compound & system & theory & remark & result \\
\hline
gas-phase reaction SiH4 + H2S → SiH3(SH) + H2 & - & r2SCAN-D4//PBE0-D3(BJ) & not checked against measurements; the barrier from the reactants' complex may be much higher & ΔH‡ (298 K), one step, relative to separated reactants 177.1 kJ/mol \\
the gas-phase ligand exchange SiH3N(CH3)2 + SiH3N(CH3)2 → SiH2(N(CH3)2)2 + SiH4 & - & PW6B95-D3(BJ)//ωB97X-D3(BJ) & not checked against measurements & activation enthalpy at 298 K relative to the separated reactants on the singlet surface 64.8 kJ/mol \\
gas-phase reaction TiCp2Cl2 + H2O → TiCp2Cl(OH) + HCl & - & r2SCAN-D4//PBE0-D3(BJ) & not checked against measurements; the barrier from the reactants' complex may be much higher & ΔH‡ (298 K), one step, relative to separated reactants 77.4 kJ/mol \\
gas-phase ligand exchange MoH2Cp2 + Al(CH3)2Cl → MoHCp2Cl + AlH(CH3)2 & - & PW6B95-D3(BJ)//ωB97X-D3(BJ) & not checked against measurements; the saddle lies below the separated products & activation enthalpy at 298 K relative to the separated reactants on the singlet surface 77.9 kJ/mol \\
the gas-phase reaction WO2(OiPr)2 → WO2H(OiPr) + Me2CO & - & PBE0-D3(BJ) & not checked against measurements & one-step activation enthalpy at 298 K 179.1 kJ/mol; ΔS‡ (298 K, 1 bar), one step -2 J/(mol K) \\
gas-phase protolysis Ni(CH2CHCH2)Cp + HI → Ni(CH2CHCH2)I + CpH & - & PW6B95-D3(BJ)//ωB97X-D3(BJ) & the same calculation in ωB97M-V missed its lab check on activation energies & activation enthalpy at 298 K relative to the separated reactants on the singlet surface 35.5 kJ/mol \\
gas-phase reaction Mo(O)HCl2 → MoOCl + HCl & - & r2SCAN-D4//PBE0-D3(BJ) & not checked against measurements; the saddle lies below the separated products; the products need a change of spin & one-step activation enthalpy at 298 K 242.7 kJ/mol \\
gas-phase reaction SiCl3(CH2CH2CH3) + Si(O)(OSiH3)3 → SiCl3(CHCH2CH3) + Si(OH)(OSiH3)3 & second reactant: a molecular model of a non-bridging oxygen, which is an Si-O radical; surface modeled: silica & ωB97M-V//ωB97X-D3(BJ) & not checked against measurements & doublet TS enthalpy relative to isolated reactants (T = 298 K) -22.4 kJ/mol \\
abstraction MoI$_{4}$(g) + SiH$_{3}$(g) → MoI$_{3}$(g) + SiH$_{3}$I(g) & - & PW6B95-D3(BJ)//ωB97X-D3(BJ) & the same calculation in ωB97M-V missed its lab check on activation energies & quartet-path enthalpy barrier at 298 K measured from the separated reactants -74.6 kJ/mol \\
the gas-phase reaction GeCl4 + HF → GeFCl3 + HCl & - & ωB97M(2)//PBE0-D3(BJ) & not checked against measurements; the barrier from the reactants' complex may be much higher & ΔH‡ (298 K), one step, relative to separated reactants 119.8 kJ/mol \\
the gas-phase reaction Zr(NMe2)4 + H2S → Zr(NMe2)3(SH) + HNMe2 & - & ωB97M-V//PBE0-D3(BJ) & not checked against measurements; the reactants first form a complex; the barrier from the reactants' complex may be much higher & ΔH‡ (298 K), one step, relative to separated reactants -2.0 kJ/mol; activation Gibbs energy ΔG‡ at 298 K and 1 bar for a single step, with separated reactants as the zero of energy 45 kJ/mol; activation Gibbs energy ΔG‡ at 500 K and 1 bar for a single step, with separated reactants as the zero of energy 77 kJ/mol; activation Gibbs energy ΔG‡ at 700 K and 1 bar for a single step, with separated reactants as the zero of energy 108 kJ/mol \\
gas-phase reaction La(OEt)3 → La(OH)(OEt)2 + C2H4 & - & PBE0-D3(BJ) & not checked against measurements & one-step activation enthalpy at 298 K 270.9 kJ/mol; ΔS‡ (298 K, 1 bar), one step 8 J/(mol K) \\
gas-phase reaction Si(NEt2)(OMe)3 → SiH(OMe)3 + EtN=CHMe & - & CCSD(T)//PBE0-D3(BJ) & not checked against measurements & one-step activation enthalpy at 298 K 306.6 kJ/mol \\
gas-phase silylation Cu(P(CH3)3)Cp + SiH4 → Cu(P(CH3)3)(SiH3) + CpH & - & PW6B95-D3(BJ)//ωB97X-D3(BJ) & not checked against measurements & activation enthalpy at 298 K relative to the separated reactants on the singlet surface 116.6 kJ/mol \\
gas-phase reaction AsCl3 + NH3 → AsCl2(NH2) + HCl & - & PBE0-D3(BJ) & not checked against measurements; the saddle lies below the separated products; the barrier from the reactants' complex may be much higher & ΔH‡ (298 K), one step, relative to separated reactants 23.0 kJ/mol; ΔS^‡ of the elementary step at 298 K and 1 bar, vs. separated reactants -138 J/(mol K) \\
gas-phase reaction Ga(OEt)3 → Ga(OH)(OEt)2 + C2H4 & - & PBE0-D3(BJ) & not checked against measurements & one-step activation enthalpy at 298 K 252.0 kJ/mol; ΔS‡ (298 K, 1 bar), one step 16 J/(mol K) \\
gas-phase reaction MoO2Br2 + SiH4 → MoO2HBr + SiH3Br & - & ωB97M-V//PBE0-D3(BJ) & not checked against measurements & ΔH‡ (298 K), one step, relative to separated reactants 109.9 kJ/mol; activation Gibbs energy ΔG‡ at 298 K and 1 bar for a single step, with separated reactants as the zero of energy 151 kJ/mol; activation Gibbs energy ΔG‡ at 500 K and 1 bar for a single step, with separated reactants as the zero of energy 180 kJ/mol; activation Gibbs energy ΔG‡ at 700 K and 1 bar for a single step, with separated reactants as the zero of energy 209 kJ/mol \\
the gas-phase reaction Mg(NEt2)2 → MgH(NEt2) + EtN=CHMe & - & r2SCAN-D4//PBE0-D3(BJ) & not checked against measurements; the saddle lies below the separated products & one-step activation enthalpy at 298 K 110.4 kJ/mol \\
the gas-phase reaction TiCl3(OEt) → TiHCl3 + MeCHO & - & ωB97M-V//PBE0-D3(BJ) & not checked against measurements; the saddle lies below the separated products & one-step activation enthalpy at 298 K 220.5 kJ/mol; Δ‡G (one step, 298 K, 1 bar) 222 kJ/mol; Δ‡G (one step, 500 K, 1 bar) 221 kJ/mol; Δ‡G (one step, 700 K, 1 bar) 220 kJ/mol \\
gas-phase reaction cyclo[CH2CHCHCH2CHCHCHCH] → cyclo[CHCHCHCHCHCHCHCH] + H2 & - & r2SCAN-D4//PBE0-D3(BJ) & the same calculation in ωB97M-V missed its lab check on main-group barriers & ΔH‡(298 K), single step 261.7 kJ/mol \\
gas-phase reaction Al(N(CH3)2)2(hfac) → AlH(N(CH3)2)(hfac) + CH3NCH2 & hfac: hexafluoroacetylacetonate & r2SCAN+rVV10//PBE0-D3(BJ) & the same calculation in ωB97M-V missed its lab check on main-group barriers & ΔH‡(298 K), single step 208.6 kJ/mol \\
the gas-phase reaction InH2(OiPr) → InH + iPrOH & - & r2SCAN-D4//PBE0-D3(BJ) & not checked against measurements & one-step activation enthalpy at 298 K 162.2 kJ/mol \\
gas-phase reaction Hf(CH3O)(MeCp)2(CH3) + HOSiH2OSiH2OH → Hf(OSiH2OSiH2OH)(CH3O)(MeCp)(CH3) + MeCpH & second reactant: a molecular model of a pair of neighbouring silanols; surface modeled: silica; MeCpH: 1-methylcyclopentadiene & PW6B95-D3(BJ)//ωB97X-D3(BJ) & not checked against measurements; a proton relay through the neighboring OH wasn't searched, and can be far lower & activation enthalpy at 298 K relative to the separated reactants on the singlet surface 32.3 kJ/mol \\
the gas-phase reaction Hf(MeCp)2Me(OMe) → Hf(MeCp)2HMe + HCHO & - & CCSD(T)//PBE0-D3(BJ) & not checked against measurements & one-step activation enthalpy at 298 K 245.4 kJ/mol \\